Simulation summary

When tetragonal Sc2Mg2Ag (I4/mmm) is calculated with phonons alone in r2SCAN, at 300 K, the electronic mean free path ℓ at T = 300 K from r²SCAN, with any spin–orbit coupling correction included is 5.3 nm and the electron-phonon resistivity ρe-ph at T = 300 K is 31.12 uOhm cm.

We ran the Boltzmann equation for a metal (on r2SCAN's electron-phonon coupling, with PBEsol's spin-orbit correction) on rhombohedral TaW2C2 (R-3m) and found that its electronic mean free path ℓ at T = 300 K from r²SCAN, with any spin–orbit coupling correction included is 4.2 nm, its electron-phonon resistivity ρe-ph at T = 300 K is 24.90 uOhm cm, its line resistivity at 8 nm linewidth and 300 K (square cross-section, r2SCAN with any spin-orbit coupling correction) is 29.9 uOhm cm, its r2SCAN Drude scattering time τ of electrons at 300 K, including any SOC correction is 6.1 fs, its ratio of worst-direction to best-direction resistivity in r2SCAN, after any SOC correction is 1.71 and its ρph(300 K) along the best-conducting direction (r2SCAN, SOC-corrected where applicable) is 21.44 uOhm cm.

We ran the Boltzmann equation for a metal (on r2SCAN's electron-phonon coupling, with PBEsol's spin-orbit correction) on orthorhombic HfTa3Ga2 (Fmm2) and found that its electronic mean free path ℓ at T = 300 K from r²SCAN, with any spin–orbit coupling correction included is 4.3 nm, its electron-phonon resistivity ρe-ph at T = 300 K is 43.24 uOhm cm, its line resistivity at 8 nm linewidth and 300 K (square cross-section, r2SCAN with any spin-orbit coupling correction) is 32.5 uOhm cm, its r2SCAN Drude scattering time τ of electrons at 300 K, including any SOC correction is 8.9 fs, its ratio of worst-direction to best-direction resistivity in r2SCAN, after any SOC correction is 2.47 and its ρph(300 K) along the best-conducting direction (r2SCAN, SOC-corrected where applicable) is 26.11 uOhm cm.

When AgSn4Se8 (R-3m) is calculated with the Boltzmann equation for a metal (on r2SCAN's electron-phonon coupling, with PBEsol's spin-orbit correction), the electronic mean free path ℓ at T = 300 K from r²SCAN, with any spin–orbit coupling correction included is 6.9 nm, the resistivity due to phonon scattering at 300 K, calculated with the r2SCAN functional and any correction for spin-orbit interaction is 76.77 uOhm cm, the line resistivity at 8 nm linewidth and 300 K (square cross-section, r2SCAN with any spin-orbit coupling correction) is 110.0 uOhm cm, the Drude scattering time τ at 300 K is 9.75 fs, the ratio of worst-direction to best-direction resistivity in r2SCAN, after any SOC correction is 2.17 and the ρph(300 K) along the best-conducting direction (r2SCAN, SOC-corrected where applicable) is 62.99 uOhm cm.

When NaCl-type dysprosium phosphide is calculated with phonons alone in r2SCAN, at 300 K, the electronic mean free path ℓ at T = 300 K from r²SCAN, with any spin–orbit coupling correction included is 28.2 nm and the resistivity due to phonon scattering at 300 K, calculated with the r2SCAN functional and any correction for spin-orbit interaction is 30.01 uOhm cm.

When orthorhombic LaRu2C2 (Fddd) is calculated with phonons alone in r2SCAN, at 300 K, the electronic mean free path ℓ at T = 300 K from r²SCAN, with any spin–orbit coupling correction included is 2.4 nm and the electron-phonon resistivity ρe-ph at T = 300 K is 78.33 uOhm cm.

We ran the Boltzmann equation for a metal (on r2SCAN's electron-phonon coupling, with PBEsol's spin-orbit correction) on NiAs-type CuSn and found that its electronic mean free path ℓ at T = 300 K from r²SCAN, with any spin–orbit coupling correction included is 15.7 nm, its electron-phonon resistivity ρe-ph at T = 300 K is 6.12 uOhm cm, its line resistivity at 8 nm linewidth and 300 K (square cross-section, r2SCAN with any spin-orbit coupling correction) is 16.8 uOhm cm, its r2SCAN Drude scattering time τ of electrons at 300 K, including any SOC correction is 11.9 fs, its ratio of worst-direction to best-direction resistivity in r2SCAN, after any SOC correction is 1.32 and its ρph(300 K) along the best-conducting direction (r2SCAN, SOC-corrected where applicable) is 5.63 uOhm cm.

When MgHg (Pm-3m) is calculated with the Boltzmann equation for a metal (on r2SCAN's electron-phonon coupling, with PBEsol's spin-orbit correction), the electronic mean free path ℓ at T = 300 K from r²SCAN, with any spin–orbit coupling correction included is 9.5 nm, the electron-phonon resistivity ρe-ph at T = 300 K is 9.86 uOhm cm, the line resistivity at 8 nm linewidth and 300 K (square cross-section, r2SCAN with any spin-orbit coupling correction) is 17.3 uOhm cm, the r2SCAN Drude scattering time τ of electrons at 300 K, including any SOC correction is 6.2 fs, the ratio of worst-direction to best-direction resistivity in r2SCAN, after any SOC correction is 1.00 and the ρph(300 K) along the best-conducting direction (r2SCAN, SOC-corrected where applicable) is 9.86 uOhm cm.